Crystal, Symmetry, Method, Average imaginary part of the interband relative permittivity (800–2500 nm)
Ga2AgBaSi, Imm2, DFT (r2SCAN), 26